| Compound | Symmetry | Method | Result |
|---|---|---|---|
| trigonal Re2VS4Se2 | No. 156 | optB88-vdW | electronic density of states near the Fermi level (within about 0.2 eV) 0.746 states/eV per atom; degree of spin polarisation around EF -13.76 %; largest atomic spin magnetic moment 0.907 μB |
| NbInF3 | Pm-3m | HSE06 | electronic density of states near the Fermi level (within about 0.2 eV) 1.073 states/eV per atom |